Calculated properties

According to r2SCAN+rVV10, monoclinic AsSeS [#4] has an a-axis hole effective mass of 0.48 mₑ, an effective mass of holes along c* of 1.9 mₑ and a hole effective mass along [010] of 2.5 mₑ.
According to r²SCAN, triclinic Sc2Te2S2O13 [#2] has an effective hole mass along a direction tilted 31° from the c axis of 5.7 mₑ, a hole effective mass mh* at 36° from [100] of 9.9 mₑ and an effective hole mass at 17 degrees from the direction perpendicular to the a–c plane of 20 mₑ.
At the r2SCAN+U level, monoclinic Ca2CoWO6 [#12] shows a mh* (21° from c*) of 2.5 mₑ, a hole effective mass along [010] of 4.1 mₑ and an effective mass of holes in a direction inclined at 2° to [10−1] of 21 mₑ.
According to r2SCAN+rVV10, orthorhombic BaBr2 has a hole effective mass along [010] of 1.6 mₑ, an a-axis hole effective mass of 1.7 mₑ and a hole mass parallel to the c-axis of 3.9 mₑ.
According to r²SCAN, trigonal Cu2ScAlO4 [#164] has a m* of holes parallel to the (001) plane of 1.9 mₑ and a hole mass parallel to the c-axis of 10 mₑ.
At the r2SCAN+rVV10 level, orthorhombic NbAsPCl13 [#36] shows a hole effective mass along [010] of 3.8 mₑ, an a-axis hole effective mass of 7.1 mₑ and a hole mass parallel to the c-axis of 13 mₑ.
According to r2SCAN+rVV10, orthorhombic HgCdTe2 [#60] has a hole effective mass along [010] of 0.77 mₑ, an a-axis hole effective mass of 0.82 mₑ and a hole mass parallel to the c-axis of 1.2 mₑ.
At the r²SCAN level, monoclinic Eu2Mo3O12 [#15] shows an effective mass of holes in a direction inclined at 3° to [101] of 8.2 mₑ, a hole effective mass mh* at 22° from [100] of 11 mₑ and a hole effective mass along [010] of 14 mₑ.
At the r2SCAN+rVV10 level, tetragonal Ca2PbSnTe4 [#123] shows a m* of holes parallel to the (001) plane of 0.082 mₑ and a hole mass parallel to the c-axis of 0.15 mₑ.
At the r²SCAN level, tetragonal BiPd2F11 [#140] shows a m* of holes parallel to the (001) plane of 2.5 mₑ and a hole mass parallel to the c-axis of 17 mₑ.
According to r2SCAN+U, hexagonal Ca5Cr3O12Cl [#173] has a m* of holes parallel to the (001) plane of 45 mₑ and a hole mass parallel to the c-axis of 5.2 mₑ.
According to r²SCAN, tetragonal CsBa2Cr2H11 [#139] has a m* of holes parallel to the (001) plane of 22 mₑ.
According to r²SCAN, trigonal SrPrIO6 [#163] has a m* of holes parallel to the (001) plane of 7.1 mₑ and a hole mass parallel to the c-axis of 5.1 mₑ.
At the r2SCAN+rVV10 level, orthorhombic CsLi2Cl2F [#63] shows a hole effective mass along [010] of 3.0 mₑ, a hole mass parallel to the c-axis of 3.0 mₑ and an a-axis hole effective mass of 31 mₑ.
According to r²SCAN, LiBi4Nb3O14 [C2/c] has an effective hole mass along a direction tilted 2° from the c axis of 1.3 mₑ, an effective mass of holes at 2° to the bc-plane normal of 2.4 mₑ and a hole effective mass along [010] of 3.8 mₑ.
At the r2SCAN+rVV10 level, K2NaIn3Cl6 [C2/m] shows an effective hole mass along a direction tilted 13° from the c axis of 2.4 mₑ, a hole effective mass along [010] of 3.4 mₑ and an effective mass of holes at 13° to the bc-plane normal of 8.4 mₑ.
According to r²SCAN, Na4SrF6 [R-3c] has a m* of holes parallel to the (001) plane of 4.7 mₑ and a hole mass parallel to the c-axis of 4.9 mₑ.
At the r2SCAN+rVV10 level, triclinic Ca(OH)I·4H2O [#2] shows an effective hole mass at 14 degrees from the direction perpendicular to the a–c plane of 0.59 mₑ and a hole effective mass mh* at 14° from [100] of 6.1 mₑ.
According to r²SCAN, CaTm2S4 [Pnma] has a hole mass parallel to the c-axis of 0.36 mₑ, an a-axis hole effective mass of 1.6 mₑ and a hole effective mass along [010] of 2.8 mₑ.
At the r2SCAN+rVV10 level, Sb2O2BrCl [P4mm] shows a m* of holes parallel to the (001) plane of 0.65 mₑ and a hole mass parallel to the c-axis of 6.0 mₑ.
At the r²SCAN level, rhombohedral Li7SbO6 [#146] shows a m* of holes parallel to the (001) plane of 14 mₑ and a hole mass parallel to the c-axis of 13 mₑ.
According to r²SCAN, Li8Bi2Po [Immm] has an a-axis hole effective mass of 0.17 mₑ, a hole effective mass along [010] of 0.63 mₑ and a hole mass parallel to the c-axis of 23 mₑ.
At the r2SCAN+rVV10 level, triclinic NaSCN·2H2O [#2] shows an effective mass of holes in a direction inclined at 2° to [110] of 2.7 mₑ, a mh* (6° from c*) of 10 mₑ and an effective mass of holes in a direction inclined at 6° to [1−10] of 41 mₑ.
According to r²SCAN, Cs2PbF6 [P-3m1] has a m* of holes parallel to the (001) plane of 19 mₑ and a hole mass parallel to the c-axis of 14 mₑ.